First-principles data

compound  space group  system  method  remark  result
2H-AgGaO$_{2}$  -  biaxial ε$_{∥}$ = -1.2%, (0001) plane  PBE  -  lowest optical phonon at the zone centre (negative if imaginary) 40.33 cm⁻¹
monoclinic Mg$_{2}$CdZn$_{3}$O$_{6}$  Cm, #8  -  rSCAN  -  mean electron mass 0.25 m_e
CaZn2As2  P-3m1  -  HSE06@PBE  -  theoretical band gap 1.19 eV
trigonal ZrCr$_{2}$MoN$_{4}$  P3m1, #156  -  PET-OMat-S (machine-learned potential)  not the ground state  bulk modulus 231 GPa
AsSb3STe2Se3  Cm  -  PBE+D3(BJ)  -  mean distance from the As site to its 5 nearest neighbours 2.740 Å
hexagonal CrFeB$_{4}$  P-6m2, #187  [1-100] axis strained uniaxially by +1%  PBEsol  -  volume 7.7 Å³/atom
monoclinic Ga$_{5}$BP$_{6}$  Cm, #8  -  revPBE  doubtful: it includes the strain energy of another functional's geometry  energy of formation -0.30 eV/atom
tetragonal LuMn$_{4}$Al$_{8}$  I4/mmm, #139  -  PBEsol  -  density of states within about 0.4 eV of the Fermi level 0.666 states/eV per atom
ZnSiN2  R3m  -  PBEsol  -  volume 10.5 Å³/atom
trigonal AgGaSeTe  P3m1, #156  constrained to the InGaSeTe lattice  PBEsol+D3  -  density of states within about 0.4 eV of the Fermi level 0.609 states/eV per atom
HfTiVN3  P3m1  +1.6% biaxial strain in the (11-20) plane  SevenNet-l3i5 (machine-learned potential)  -  energy relative to the unstrained cell 4.775 meV/atom; mean in-plane stress, positive in tension 4.806 GPa
Pb6C5Ge  Pmm2  -  PET-OMAD-S (machine-learned potential)  without LO-TO splitting  top optical phonon 551 cm-1